DFT results

[DFT-HSE06] K3NaAg2H6 in P-3m1: calculated lowest direct bandgap = 2.91 eV, calculated Eg (with SOC) = 2.75 eV
[DFT-HSE06] RbGdO2 in R-3m: calculated lowest direct bandgap = 5.01 eV
[DFT-HSE06] hexagonal Rb5CuAs2 (rubidium copper arsenide) in P6_3/mmc: calculated lowest direct bandgap = 0.90 eV, calculated Eg (with SOC) = 0.69 eV
[DFT-HSE06] tetragonal Tl3Mg2F7 (thallium magnesium fluoride) in I4/mmm: calculated lowest direct bandgap = 4.64 eV, calculated Eg (with SOC) = 4.42 eV, calculated lowest direct energy gap with spin–orbit effects = 4.43 eV
[DFT-HSE06] monoclinic Fr5BrF4 in C2/m: calculated lowest direct bandgap = 5.10 eV, calculated Eg (with SOC) = 4.97 eV, calculated lowest direct energy gap with spin–orbit effects = 4.97 eV
[r2SCAN+rVV10] tetragonal FrNaCdSe2 (francium sodium cadmium selenide) in I-4m2: calculated lowest direct bandgap = 1.67 eV, calculated Eg (with SOC) = 1.56 eV, calculated lowest direct energy gap with spin–orbit effects = 1.56 eV
[DFT-HSE06] monoclinic RbCrP2Se3S4 in C2: calculated lowest direct bandgap = 2.89 eV
[DFT-HSE06] triclinic C14H34B18CoOS4 in P1: calculated lowest direct bandgap = 2.18 eV
[DFT-HSE06] trigonal Cs3BaPb2F9 (cesium barium lead fluoride) in P-3m1: calculated lowest direct bandgap = 5.07 eV, calculated Eg (with SOC) = 4.30 eV, calculated lowest direct energy gap with spin–orbit effects = 4.30 eV
[DFT-HSE06] triclinic AgBSe2 in P-1: calculated lowest direct bandgap = 2.53 eV, calculated Eg (with SOC) = 2.33 eV
[DFT-HSE06] Na2AlCrF8 in Cmmm: calculated lowest direct bandgap = 5.21 eV
[GW (G0W0@r2SCAN)] tetragonal CdBe4Te5 (cadmium beryllium telluride) in I-4m2: calculated lowest direct bandgap = 2.92 eV, spectral weight of the quasiparticle peak at the VBM = 0.80, spectral weight of the quasiparticle peak at the CBM = 0.81, calculated Eg (with SOC) = 2.67 eV, calculated lowest direct energy gap with spin–orbit effects = 2.67 eV
[DFT-HSE06] hexagonal Nd3UO6Cl3 in P6_3/m (remark: 4f levels left out): calculated lowest direct bandgap = 3.00 eV, calculated Eg (with SOC) = 2.73 eV, calculated lowest direct energy gap with spin–orbit effects = 2.73 eV
[DFT-HSE06] monoclinic TiNb2O7 (titanium niobium oxide) in Cm: calculated lowest direct bandgap = 3.80 eV, calculated Eg (with SOC) = 3.54 eV
[DFT-HSE06] monoclinic LiSO3F in C2/m: calculated lowest direct bandgap = 8.18 eV, calculated Eg (with SOC) = 8.18 eV
[DFT-HSE06] MgNi2(SeO3)2Cl2 in C2/m: calculated lowest direct bandgap = 4.69 eV